According to LAK on r²SCAN geometries, an O atom (neighbours Ga at 1.87 Å (which has 5 O), Zn at 1.87 Å (4 O), Zn at 2.00 Å (5 O); 3.89 Å from the defect) at an O vacancy holding one H (charge -1; as H on metal; the missing O was bonded to 1 In, 1 Ga and 2 Zn; nearest metals Zn at 1.5 Å, Ga at 1.7 Å, Zn at 2.0 Å, In at 2.6 Å and Ga at 3.5 Å) in amorphous indium gallium zinc oxide with an atomic ratio of In:Ga:Zn = 1:3:6 (remark: such values missed their lab check; a learned potential made the glass; metals trap two of the electrons, and in HSE06 such forms are almost never as stable as charge +1) has a ¹⁷O quadrupolar coupling constant C_Q of 5.51 MHz and an electric-field-gradient (EFG) asymmetry η of 0.44.

At the harmonic transition-state theory on r²SCAN+rVV10//rev-vdW-DF2 level, CCN* → CN* + C* on Pt(111) (remark: the same calculation in rev-vdW-DF2 missed its lab check on barriers) shows a log10 of the forward rate constant in s⁻¹ at 200 °C of -0.3, a log10 of the forward rate constant in s⁻¹ at 300 °C of 2.0, a log10 of the forward rate constant in s⁻¹ at 400 °C of 3.6 and a 300 °C reverse rate constant per site at unit coverages, log10(k/s⁻¹) of 1.8.

According to r²SCAN+rVV10, the etch step *Ga + *AsH2 + HF(g) → *Ga-F + AsH3(g) (HF turning AsH2 into AsH3; once the site has reacted with 2 HF) on adsorbate-free GaAs(110) (1.35 nm² surface cell) (remark: not checked against measurements; a better way to the gas may need less) has an energy required to desorb the volatile reaction product of 1.11 eV.

According to r²SCAN+rVV10 on rescaled PBEsol geometries, the solute Mn on the (110) surface of W (Im-3m) (unreconstructed, with the step along [1-11], on the vicinal (5 4 -1) surface with terraces 11.6 Å wide, one Mn per 8.2 Å of step, with Mn in place of a step-edge W atom) (remark: relaxed with another moment than this method's) has a Mn magnetic moment of 3.3 μ_B.

At the DFT-r2SCAN level, wurtzite-type AlN with magnesium substituted on 8.33% and hafnium on 8.33% of the cation sites (biaxially strained (0%) (0001) film, single Al40Mg4Hf4N48 SQS, coherent polarization reversal through the layered hexagonal phase) (remark: not checked against measurements) shows a ferroelectric switching barrier of 329.3 meV per formula unit, an energy of the switched state referenced to the as-built state, dopants staying on the same sites of 4.4 meV per formula unit and a half the switched polarization along c of 124.3 μC cm⁻².

According to HSE06 at r²SCAN's lattice, the Ge–O complex (Ge_Zr–O_i) in monoclinic zirconium oxide (P2_1/c) (charge 0, at a 4-fold site of O, C1 symmetry, local vibrational mode: the only one, mainly a stretch of O-O) (remark: its lab check passed, but had no case like this; the structure may be metastable in r2SCAN) has a harmonic wavenumber of 1080 1/cm.

At the HSE06 on r²SCAN+rVV10 geometries level, (Mg, Ti) co-doped layered hexagonal AlN with 16.7% Mg and 16.7% Ti on the cation sites, layers held flat (lattice-matched in plane to wurtzite (0001), biaxially strained by -2%, one SQS supercell (Al32Mg8Ti8N48)) (remark: this method missed its lab check) shows a calculated band gap E_g (counting any defect levels) of 1.5 eV.

At the DFT-r2SCAN level, non-polar orthorhombic (Pbcn) HfO2 with La on 6.25% of the cation sites and compensating vacancies on 1.56% of the O sites, with the dopants filling adjacent cation planes in turn, normal to the polar phase's b axis (σ = 0, Hf30La2O63 supercell) (remark: not checked against measurements) shows a smallest pseudocubic lattice constant of 4.954 Å, an intermediate axis length of the pseudocubic unit cell of 5.240 Å and a length of the longest pseudocubic cell edge of 5.713 Å.

According to PBEsol ΔSCF on HSE06 geometries, an O atom (bonded to 3 Al at 1.78 to 1.83 Å; 5.3 Å into the amorphous Al2O3 from the interface) in a stack of amorphous Al2O3 on an amorphous InGaZnO4 substrate (remark: atoms' shifts narrowly missed their lab check; one small model of the interface) has an O 1s BE shift (reference: mean peak position inside the amorphous Al2O3 film) of 0.06 eV, an initial-state component of the oxygen 1s chemical shift from the mean peak position inside the amorphous Al2O3 of -0.02 eV and a ΔBE(O 1s) from final-state screening (vs. a-Al2O3 interior average) of 0.08 eV.

At the RPBE//r²SCAN+rVV10 level, the reaction Et* + H* → C2H6 (ligand's removal by adsorbed hydrogen; following C2H6 → Et* + H*) on uncovered Ta(110) surface (1.23 nm² surface cell) (remark: not checked against measurements) shows an E_a of 1.73 eV and a reverse barrier from the adsorbed products of 1.00 eV.

At the DFT-HSE06 level, the Sc–Zn complex (Sc_Ga–Zn_Ga) in wurtzite gallium(III) nitride (P6_3mc) (charge 0, spin 1/2, about Cs symmetry, nucleus: Ga with 4 N at 1.94 to 1.95 Å, 4.43 Å from the atom with the most spin, mean of 2 alike) (remark: the isotropic part lacks core polarization) shows a ⁶⁹Ga principal hyperfine coupling constant (smallest in magnitude) of -9.71 MHz, a middle principal value of A(⁶⁹Ga) by magnitude of -12.0 MHz and a gallium-69 hyperfine parameter along the principal axis of strongest coupling of -12.3 MHz.

At the RPBE on r²SCAN geometries level, dissolved Sc in tetragonal niobium trialuminide (I4/mmm) (chemical-potential range limited by precipitation of the pure elements or by vacancies forming spontaneously, without other compounds as competing phases) (remark: the same calculation in r2SCAN missed its lab check) shows an activation energy for Al-vacancy-mediated diffusion at equilibrium under Nb-rich conditions, referenced to the most stable site of 2.63 eV and a Q (V_Al mechanism, equilibrium, Al-rich, from the most stable site) of 4.93 eV.